Within DFT-PBEsol, the B step edge (close-packed, triangular microfacet) on the (111) face of cobalt in No. 225 (vicinal model: unreconstructed (331), single-height steps, terrace width = 5.0 Å) is found to have a drop in ledge energy per repeat length on geometry optimization of 38 meV, a number of extra broken bonds per step period relative to the terraces (2.94 Å cutoff) of 2, a translational period parallel to the ledge of 2.45 Å and a step height of 2.00 Å.
The surface step with line direction [1-12] on the (110) plane of iridium in No. 225 (vicinal model: unreconstructed (11 9 -1), single-height steps, terrace width = 11.1 Å) was studied in DFT-PBEsol, where its drop in ledge energy per repeat length on geometry optimization equals 108 meV, its number of extra broken bonds per step period relative to the terraces (3.25 Å cutoff) equals 1, its translational period parallel to the ledge equals 4.70 Å and its step height equals 1.36 Å.
Within DFT-PBEsol, the surface step with line direction [-111] on the (211) plane of tungsten in No. 229 (vicinal model: unreconstructed (312), single-height steps, terrace width = 6.7 Å) is found to have a drop in ledge energy per repeat length on geometry optimization of -73 meV, a number of extra broken bonds per step period relative to the terraces (3.28 Å cutoff) of 0.00, a translational period parallel to the ledge of 2.73 Å and a step height of 1.29 Å.